With r2SCAN+rVV10, we obtain for Cl₆Cs₂Pa in No. 225 a Js of 0.040 T.
With DFT (r2SCAN), we obtain for Hf4Rh5Ir in C2/m a lightness in the CIE L*a*b* color space of 77, a colour parameter a* of 1, a CIE 1976 b* coordinate of 5 and a C* value in CIELAB color space of 5.
Calculations on C₈H₁₅ClN₄O₃ in No. 2 with r2SCAN+rVV10 yield a me* at 8° from c of 3.2 m_0 and an electron effective mass in a direction tilted 5 degrees from the a axis of 10 m_0.
With DFT (r2SCAN), we obtain for Pd2ZnAl3 in P4/mmm a formation energy of -0.6 eV per atom.
With DFT (r2SCAN), we obtain for Sc2Fe3Si in P63/mmc a Fermi-level density of states of 0.20 per eV per atom.
Calculations on CSe₅Ta₄ in No. 12 with DFT (r2SCAN) yield a C44 of 52.3 GPa, a C55 of 40.9 GPa, a C66 of 47.5 GPa, a C15 of 0.6 GPa, a C25 of -10.0 GPa and a C35 of -20.5 GPa.
Calculations on Bi₄O₁₉Ru₆ in No. 1 with DFT (r2SCAN) yield a mean net atomic charge of Bi from Bader analysis of 2.05 e, a mean net atomic charge of Ru from Bader analysis of 1.88 e and a mean net atomic charge of O from Bader analysis of -1.02 e.
Calculations on Cr₄PbSe₈ in No. 166 with r2SCAN+rVV10 yield a magnitude of the Cr spin magnetic moment with spin-orbit coupling of 2.81 μ_B, a magnitude of the Se spin magnetic moment with spin-orbit coupling of 0.18 μ_B and a total spin magnetic moment with spin-orbit coupling of 10.35 μB per formula unit.
Calculations on BaInSi in No. 74 with DFT (r2SCAN) yield a Fermi-level density of states of 0.33 per eV per atom.
With r2SCAN+U, we obtain for MgO₄Ti₂ in No. 74 an average atomic basin volume of magnesium from Bader analysis of 4.5 Å^3, an average atomic basin volume of titanium from Bader analysis of 8.9 Å^3 and an average atomic basin volume of oxygen from Bader analysis of 13.8 Å^3.
Calculations on KCmSiSe₄ in No. 4 with r2SCAN+rVV10 shifted to the HSE06 gap yield a photon energy hν at the 1 per micron onset of direct absorption of 3.16 eV, a calculated offset of the absorption onset above the band gap of 0.09 eV, a photon energy hν at the 10 per micron onset of direct absorption of 3.50 eV, an α_direct at λ = 589 nm of 0.00 per μm and an ideal solar cell efficiency for a 0.5 μm thick absorber with direct absorption only of 3.0 %.
With DFT (r2SCAN), we obtain for AlPtTi₂ in No. 71 a spectral position of the reflectivity minimum of 660 nm and a reflectivity at the dip of 50 %.